DFT results

DFT (r2SCAN) run on SrOs2B2 [Fddd] finished: ΔH_f = -0.24 eV per atom
DFT (r2SCAN) run on double perovskite Ba2ScNbO6 finished: crystal density = 6.04 g/cc, formation energy with respect to competing phases = -88 meV/atom, energy of cohesion = 6.58 eV per atom